First-principles data

r2SCAN+rVV10 run on AlMnRbTe3 [No. 63] finished: per-atom electron population of the occupied Rb(4p) states = 6.0, Rb 4p-band center vs. VBM (occupied states) = -12.05 eV, per-atom electron population of the occupied Mn(3d) states = 5.4, Mn 3d-band center vs. VBM (occupied states) = -3.60 eV, per-atom electron population of the occupied Al(3p) states = 1.9, per-atom electron population of the occupied Te(5s) states = 1.8
r²SCAN run on Y3Pd20P6 [Fm-3m] finished: per-atom electron population of the occupied Y(4d) states = 1.8, occupied Y 4d band centre relative to EF = -3.21 eV, per-atom electron population of the occupied Pd(4d) states = 9.2, occupied Pd 4d band centre relative to EF = -3.50 eV, per-atom electron population of the occupied P(3p) states = 3.5, occupied P 3p band centre relative to EF = -5.55 eV
r²SCAN run on Zn4Cu2Ba3 [No. 187] finished: per-atom electron population of the occupied Ba(5p) states = 6.0, occupied Ba 5p band centre relative to EF = -13.93 eV, per-atom electron population of the occupied Cu(3d) states = 9.9, occupied Cu 3d band centre relative to EF = -2.82 eV, per-atom electron population of the occupied Zn(3d) states = 10, occupied Zn 3d band centre relative to EF = -7.40 eV
r²SCAN run on InTi3O [No. 74] finished: per-atom electron population of the occupied O(2p) states = 4.9, occupied O 2p band centre relative to EF = -7.80 eV
r2SCAN+rVV10 run on NpHg2O4 [No. 2] finished: per-atom electron population of the occupied O(2p) states = 4.6, O 2p-band center vs. VBM (occupied states) = -3.00 eV
r²SCAN run on Zn2NBr [Pna21] finished: per-atom electron population of the occupied Zn(3d) states = 9.9, Zn 3d-band center vs. VBM (occupied states) = -5.44 eV, per-atom electron population of the occupied N(2p) states = 4.9, N 2p-band center vs. VBM (occupied states) = -2.34 eV, per-atom electron population of the occupied Br(4p) states = 5.7, Br 4p-band center vs. VBM (occupied states) = -1.94 eV
r²SCAN run on Ta10Ba10O21N9 [No. 47] finished: per-atom electron population of the occupied Ba(5p) states = 5.9, occupied Ba 5p band centre relative to EF = -12.71 eV, per-atom electron population of the occupied Ta(5d) states = 2.5, occupied Ta 5d band centre relative to EF = -5.23 eV, per-atom electron population of the occupied O(2p) states = 5.0, occupied O 2p band centre relative to EF = -5.11 eV
r²SCAN run on EuSO4F [No. 62] finished: per-atom electron population of the occupied Eu(5d) states = 1.1, Eu 5d-band center vs. VBM (occupied states) = -3.78 eV, per-atom electron population of the occupied Eu(4f) states = 6.1, Eu 4f-band center vs. VBM (occupied states) = -0.90 eV, per-atom electron population of the occupied S(3p) states = 1.2, S 3p-band center vs. VBM (occupied states) = -6.15 eV
r2SCAN+U run on Zn2Fe(PO4)2 [P-1] finished: per-atom electron population of the occupied O(2p) states = 5.2, O 2p-band center vs. VBM (occupied states) = -4.56 eV
r²SCAN run on V5MoFe4 [P4/mmm] finished: per-atom electron population of the occupied V(3d) states = 3.9, occupied V 3d band centre relative to EF = -2.21 eV, per-atom electron population of the occupied Mo(4d) states = 5.4, occupied Mo 4d band centre relative to EF = -2.49 eV, per-atom electron population of the occupied Fe(3d) states = 6.7, occupied Fe 3d band centre relative to EF = -3.07 eV
r2SCAN+U run on UInBr6 [No. 148] finished: per-atom electron population of the occupied In(5s) states = 1.9, In 5s-band center vs. VBM (occupied states) = -2.24 eV, per-atom electron population of the occupied In(5p) states = 0.8, per-atom electron population of the occupied U(6d) states = 2.5, per-atom electron population of the occupied U(5f) states = 2.7, U 5f-band center vs. VBM (occupied states) = -1.57 eV
r²SCAN run on Sc3Se4 [No. 12] finished: per-atom electron population of the occupied Sc(3d) states = 1.8, per-atom electron population of the occupied Se(4p) states = 4.7, occupied Se 4p band centre relative to EF = -4.12 eV
r²SCAN run on CrNbB [No. 62] finished: per-atom electron population of the occupied Nb(4d) states = 4.1, occupied Nb 4d band centre relative to EF = -2.87 eV, per-atom electron population of the occupied Cr(3d) states = 5.1, occupied Cr 3d band centre relative to EF = -2.36 eV, per-atom electron population of the occupied B(2p) states = 2.6, occupied B 2p band centre relative to EF = -3.36 eV
r²SCAN run on CaAgZn [Pnma] finished: per-atom electron population of the occupied Ag(4d) states = 9.9, occupied Ag 4d band centre relative to EF = -5.16 eV, per-atom electron population of the occupied Zn(3d) states = 10, occupied Zn 3d band centre relative to EF = -7.44 eV
r2SCAN+rVV10 run on CdH2SBr2 [No. 36] finished: per-atom electron population of the occupied Br(4p) states = 5.6, Br 4p-band center vs. VBM (occupied states) = -1.18 eV
r²SCAN run on BiGa2Pd8 [No. 12] finished: per-atom electron population of the occupied Bi(6s) states = 1.7, occupied Bi 6s band centre relative to EF = -11.45 eV, per-atom electron population of the occupied Bi(6p) states = 3.0, occupied Bi 6p band centre relative to EF = -4.08 eV
r2SCAN+rVV10 run on Pb4O2SCl2 [C2/m] finished: per-atom electron population of the occupied Pb(6s) states = 1.8, Pb 6s-band center vs. VBM (occupied states) = -6.51 eV, per-atom electron population of the occupied Pb(6p) states = 1.1, Pb 6p-band center vs. VBM (occupied states) = -3.09 eV, per-atom electron population of the occupied O(2p) states = 4.9, O 2p-band center vs. VBM (occupied states) = -2.81 eV
r2SCAN+rVV10 run on PtBa3As4 [No. 71] finished: per-atom electron population of the occupied As(4p) states = 4.2, occupied As 4p band centre relative to EF = -2.86 eV
r²SCAN run on Sn4ZnPt3Sr2 [No. 115] finished: per-atom electron population of the occupied Pt(5d) states = 9.2, occupied Pt 5d band centre relative to EF = -3.42 eV, per-atom electron population of the occupied Zn(3d) states = 10, occupied Zn 3d band centre relative to EF = -7.58 eV, per-atom electron population of the occupied Sn(5s) states = 1.5, occupied Sn 5s band centre relative to EF = -7.70 eV
r²SCAN run on Li3K2F5 [No. 38] finished: per-atom electron population of the occupied K(3p) states = 6.0, K 3p-band center vs. VBM (occupied states) = -9.58 eV, per-atom electron population of the occupied F(2p) states = 5.8, F 2p-band center vs. VBM (occupied states) = -0.83 eV
r2SCAN+rVV10 run on Ag2S3 [No. 43] finished: per-atom electron population of the occupied Ag(4d) states = 9.8, Ag 4d-band center vs. VBM (occupied states) = -4.35 eV, per-atom electron population of the occupied S(3p) states = 4.3, S 3p-band center vs. VBM (occupied states) = -4.44 eV
r²SCAN run on Ir3Co5 [No. 65] finished: per-atom electron population of the occupied Co(3d) states = 7.6, occupied Co 3d band centre relative to EF = -2.99 eV, per-atom electron population of the occupied Ir(5d) states = 8.1, occupied Ir 5d band centre relative to EF = -3.44 eV
r2SCAN+rVV10 run on C7H4ONBr [No. 4] finished: per-atom electron population of the occupied C(2p) states = 2.7, C 2p-band center vs. VBM (occupied states) = -5.17 eV, per-atom electron population of the occupied H(1s) states = 0.7, H 1s-band center vs. VBM (occupied states) = -6.45 eV, per-atom electron population of the occupied O(2p) states = 3.9, O 2p-band center vs. VBM (occupied states) = -5.75 eV
r²SCAN run on Bi2Gd3O8 [No. 8] finished: per-atom electron population of the occupied Gd(5d) states = 1.2, Gd 5d-band center vs. VBM (occupied states) = -3.37 eV, per-atom electron population of the occupied Gd(4f) states = 7.1, Gd 4f-band center vs. VBM (occupied states) = -3.28 eV, per-atom electron population of the occupied Bi(6s) states = 1.6, Bi 6s-band center vs. VBM (occupied states) = -8.80 eV